DFT results

Heusler Co2VGa(100) surface, half a plane of Co termination above VGa by r²SCAN -> site-projected magnetic moment of the outermost Co atoms 1.37 μB
CuZn2GaTe4(101) surface (I-42m, tetragonal), half a plane of Cu termination above Te, from the bulk band edges by r2SCAN+rVV10 -> IP 5.0 eV
A15 Nb3Sn (Pm-3n), (110) surface, ending in Sn over Nb and, on the other side, ending in Nb over Nb and Nb by r²SCAN -> surface energy averaged over both terminations 2.11 J/m², mean direction-averaged surface stress (tensile positive) 3.2 N/m
Cd2GeSiAs4(110) surface (I-4, tetragonal), As termination above CdSi and, on the other side, As termination above CdGe by r2SCAN+rVV10 -> surface energy averaged over both terminations 0.74 J/m², mean direction-averaged surface stress (tensile positive) 0.9 N/m
hexagonal boron nitride, beryllium–vacancy complex (Be_B–v_B) by r²SCAN (remark: Be_B–v_B(-3) may not be converged; Be_B–v_B can rearrange into a lower defect) -> (2-/3-) thermodynamic transition level above the valence band edge 3.84 eV
Sr2PdO3(001) surface (Immm, orthorhombic), O termination above Sr, from the bulk band edges by r²SCAN -> CBM depth below vacuum 2.4 eV
As4Se2S3 (C2/c), (010) surface, ending in S over Se2S2 by r2SCAN+rVV10 -> half the trace of the surface stress tensor (tensile positive) -0.1 N/m
DyMoO4Cl (C2/m, monoclinic), manganese incorporated on the molybdenum sublattice by r2SCAN with HSE06 band edges (remark: further charges may be stable) -> zero-phonon energy for electron capture at a centre of charge 0 2.19 eV, dFC (electron capture, initial charge state 0) 0.90 eV, ⟨ħω⟩ (e⁻ capture, initial q = 0) 76 meV, Huang–Rhys factor (lower bound) for electron capture in the 0 charge state 11.9, classical ΔEb for nonradiative electron capture at charge 0 0.47 eV, vertical emission energy for radiative electron capture by the 0 state 1.29 eV